Computed values

According to MVS, K6O2Te (space group P-31m) has a conduction-band effective mass of 0.42 mₑ. According to SCAN, MgCdZn4Se4STe (space group P1) has a conduction-band effective mass of 0.14 mₑ. According to LDA, GaVO4 (space group Cmcm) (remark: doubtful) has a conduction-band effective mass of 3.23 mₑ. At the PBEsol level, ZnSiN2 (space group R-3m) (+2.4% uniaxial strain along [0001], other dimensions held) shows a conduction-band effective mass of 0.43 mₑ. At the PBEsol level, CsRbLiSb (space group P21/m) shows a conduction-band effective mass of 0.17 mₑ. According to rVV10, Pb2SnBr6 (space group R-3m) has a conduction-band effective mass of 0.39 mₑ. At the r2SCAN+D3(BJ)-ATM level, K6Au2SeS3 (space group R3) shows a conduction-band effective mass of 0.50 mₑ. According to HLE16, AgIn2AlF6 (space group Fm-3m) has a conduction-band effective mass of 0.71 mₑ.